Computed values

| crystal | symmetry | system | method | remark | result |
|---|---|---|---|---|---|
| a-In-Zn-O (cation ratio In:Zn = 1:5) | - | O atom (bonded to 4 Zn; 3.49 Å from the defect) at an O vacancy (charge 0; the missing O was bonded to 4 Zn; nearest metals Zn at 1.5 Å, Zn at 1.8 Å, Zn at 2.0 Å, Zn at 2.4 Å and Zn at 3.2 Å) | r²SCAN | such values missed their lab check; a learned potential made the glass | quadrupole coupling C_Q of ¹⁷O 3.19 MHz; field-gradient asymmetry η 0.81 |
| gas-phase dissociative ionization e⁻ + GeH2(iPr) → GeH(iPr)⁺ + H + 2 e⁻ | - | - | B2GP-PLYP-D3(BJ)//ωB97X-D3(BJ) | not checked against measurements | thermochemical threshold energy at 0 K 10.25 eV |
| the reaction NHNH* → NHN* + H* on N/Ti-terminated TiN(100) | - | - | RPBE//rev-vdW-DF2 | not checked against measurements | reaction energy (each species adsorbed separately) 0.88 eV |
| TaIrSi | Pnma | r2SCAN-optimized geometry with lattice parameters b < a < c | LAK + Boltzmann transport with a constant relaxation time | the same calculation in r2SCAN missed its lab check on Hall coefficients for a constant mean free path; a component's sign depends on the scattering that is assumed | ordinary weak-field Hall coefficient at 295 K (negative if electron-like) (field along a) -8.45 ×10⁻¹⁰ m³/C; ordinary weak-field Hall coefficient at 295 K (negative if electron-like) (field along b) -1.44 ×10⁻¹⁰ m³/C; ordinary weak-field Hall coefficient at 295 K (negative if electron-like) (field along c) -20.0 ×10⁻¹⁰ m³/C; ordinary weak-field Hall coefficient at 295 K (negative if electron-like) (averaged over directions) -9.97 ×10⁻¹⁰ m³/C |
| the gas-phase reaction SnCl3(NHEt) → SnCl3 + NHEt | - | - | r2SCAN-D4//PBE0-D3(BJ) | not checked against measurements | bond dissociation enthalpy at 298 K 244.1 kJ/mol |
| Ru(0001) (clean surface) | - | (diisopropylamino)silane adsorbed on a full inhibitor layer of butanethiol (bound by BuSH → C4H9S* + ½ H2; 5.7 per nm²), 1.57 nm² surface unit cell | r2SCAN+rVV10 | not checked against measurements | molecular adsorption energy (negative if bound) -0.41 eV |
| monoclinic HfO2 | P21/c | V migration by the interstitial mechanism, path: the lowest for long-range travel along one line, charge +2 | HSE06 | a rival form or path lies close; not checked against measurements | migration volume (positive if pressure raises the barrier) 9.3 Å³ |
| bare W(110) | - | tetrakis(tert-butoxo)hafnium adsorbed on a full inhibitor layer of (dimethylamino)trimethylsilane (bound by SiMe3(NMe2) → SiC5H14N* + ½ H2; 2.0 per nm²), 1.48 nm² cell | transition-state theory on optB88-vdW//r2SCAN+rVV10 | not checked against measurements; with estimated vibrations | log10 of the rate constant of molecular desorption in s⁻¹ (150 °C) 9.2; log10 of the rate constant of molecular desorption in s⁻¹ (250 °C) 11.5; log10 of the rate constant of molecular desorption in s⁻¹ (350 °C) 13.0 |
| Al/Sb co-substituted rutile TiO2 (4 Al and 4 Sb per 8 f.u., each replacing one Ti) | - | lowest arrangement found, stress-free, space group P-421m, the ideal rutile cell's axes a ≤ b, single domain at 0 K and fixed strain | GGA-PBEsol | the same calculation in r2SCAN+rVV10 missed its lab check; undoped rutile TiO2 comes out much too soft | permittivity between fields of ±1 MV/cm (along b) 12.3; polarization induced by 1 MV/cm (along b) 1.00 μC/cm²; energy density stored at 1 MV/cm (along b) 0.50 J/cm³ |
| P4mm BaTiO3(001) ferroelectric capacitor with RuO2-terminated SrRuO3(001) top and bottom electrodes in short circuit | - | 17 cation planes thick, ending in BaO, cubic perovskite SrRuO3 strained to fit the film, abrupt single-domain model, with Pb in place of all the outermost cations at its top interface, at the bottom electrode | PBEsol with a finer k-mesh on r2SCAN+rVV10 geometries | the same calculation in r2SCAN+rVV10 missed its lab check; sensitive to spin; a band edge may be pinned at the Fermi level; a band edge is near the Fermi level in r2SCAN+rVV10, so carriers may spill into the film; includes any change in the interface's bonding | change in the electron barrier on polarization switching (pointing away from the electrode minus toward it) 0.75 eV |
| a-InGaZnO4 model prepared by cooling at 270 K/ps | - | In atom (bonded to 5 O at 2.05 to 2.32 Å), defect-free quenched configuration #6 | r2SCAN with semicore states | such values missed their lab check, which had only other elements; a learned potential made the glass | quadrupole coupling C_Q of ¹¹⁵In -279 MHz |
| amorphous Al2O3 with 7.2 OH per nm² | - | N atom (bonded to 3 H, and to Al of the surface) of intact adsorbed NH3, coverage 0.90 per nm² | HSE06 ΔSCF on r2SCAN+rVV10 geometries | not checked against measurements; one small patch, and a learned potential made the glass; the surface is metastable, as it has a lower form | core-level N 1s binding-energy shift (relative to N bonded to 3 H in gaseous NH3) 1.26 eV |